According to DFT-r2SCAN, KMo3S3 in P63/m, No. 176 has a T_lum (film thickness 10 nm) of 47 %, a width of the hyperbolic region of 0.49 eV and an average imaginary part of the interband relative permittivity (800–2500 nm) of 0.15. According to r2SCAN+U, GaTiV2O6 in R3, No. 146 has a CBM effective mass of 6.10 m₀. At the DFT-r2SCAN level, Mn2CoAu in P4/mmm shows a magnitude of the spin contribution to the manganese magnetic moment in the presence of SOC of 3.79 μB and a magnitude of the spin contribution to the cobalt magnetic moment in the presence of SOC of 1.70 μB. At the DFT-r2SCAN level, BaNiRuAs2 in I-4m2, No. 119 shows an average volume of barium atoms by Bader partitioning of 26.2 Å³, an average volume of nickel atoms by Bader partitioning of 13.2 Å³, an average volume of ruthenium atoms by Bader partitioning of 18.3 Å³ and an average volume of arsenic atoms by Bader partitioning of 22.9 Å³. According to DFT-r2SCAN, NiCu3Ga in Cmcm, No. 63 has a 3d orbital population per Ni atom (occupied states) of 9.0, an EF-referenced center of mass of the occupied Ni 3d partial DOS of -1.61 eV, a 3d orbital population per Cu atom (occupied states) of 9.7, an EF-referenced center of mass of the occupied Cu 3d partial DOS of -3.28 eV, a 4s orbital population per Ga atom (occupied states) of 1.3 and an EF-referenced center of mass of the occupied Ga 4s partial DOS of -7.26 eV. According to DFT-r2SCAN, ScMgRh4 in F-43m, No. 216 has a real relative permittivity (n² − k²) at 633 nm of -18 and an ε2 at 633 nm of 32. At the DFT-r2SCAN level, LaIr4Ge2 in P42/mnm, No. 136 shows a 5d orbital population per La atom (occupied states) of 2.3, an EF-referenced center of mass of the occupied La 5d partial DOS of -3.35 eV, a 4f orbital population per La atom (occupied states) of 0.2, an EF-referenced center of mass of the occupied La 4f partial DOS of -2.08 eV, a 5d orbital population per Ir atom (occupied states) of 7.9 and an EF-referenced center of mass of the occupied Ir 5d partial DOS of -3.43 eV. According to DFT-r2SCAN, PdPt2Zn4 in I4/mmm, No. 139 has a 4d orbital population per Pd atom (occupied states) of 9.6, an EF-referenced center of mass of the occupied Pd 4d partial DOS of -3.36 eV, a 5d orbital population per Pt atom (occupied states) of 9.3, an EF-referenced center of mass of the occupied Pt 5d partial DOS of -3.80 eV, a 3d orbital population per Zn atom (occupied states) of 10 and an EF-referenced center of mass of the occupied Zn 3d partial DOS of -7.56 eV.